DFT results

At the r²SCAN level, α-Zn2V2O7 (space group C2/c) (at 4.5 GPa) shows a longest center-to-vertex distance in the V coordination polyhedron of 1.750 angstrom and a relative volume variation of -11.69 %. At the HSE06 level, the cadmium ruthenium nickel carbide CdRuNi₂C (space group P4/mmm) (uniaxially strained by +1.5% along [100]) shows a calculated energy gap of 0.0 eV. At the mBEEF level, C15 Co₂Y (-1.6% biaxial strain parallel to (111)) shows a density of electronic states g(E) within roughly 0.2 eV on either side of the Fermi level of 0.740 states/eV per atom, a spin polarization near the Fermi level of -46.40 % and a max. atomic spin moment ms of 1.215 μB. At the GGA-PBEsol level, the gold antimonide AuSb (space group P2₁/m) shows a calculated density of 12.08 g/cm³, an average nearest-neighbor distance of 2.813 angstrom, an a of 4.200 angstrom, a b of 3.870 angstrom, a c of 5.616 angstrom and a lattice parameter β (conventional cell) of 106.2 degrees.